* O diffusion along the Σ13 (510)[001] symmetric tilt grain boundary in fcc Cu: DFT-PBEsol (remark: the same calculation in r2SCAN missed its lab check) migration barrier of the interstitial O (along [001]) 0.33 eV, migration barrier of the interstitial O (along [1-50]) 1.44 eV
* O diffusion along the coincidence interface of Cu(111) with Al-terminated wurtzite AlN(0001), 13:9 heterointerface supercell, azimuthal angle 13.9°, misfit strain of -2.2% and -2.2% accommodated in AlN: RPBE (remark: the same calculation in r2SCAN missed its lab check; an idealized interface) migration barrier of the interstitial O (along [-101]) 0.65 eV, migration barrier of the interstitial O (along [1-21]) 0.65 eV
* O diffusion along the Σ5 (310)[001] symmetric tilt grain boundary in fcc Ir: DFT-PBEsol (remark: the same calculation in r2SCAN missed its lab check) migration barrier of the interstitial O (along [001]) 1.39 eV, migration barrier of the interstitial O (along [1-30]) 0.92 eV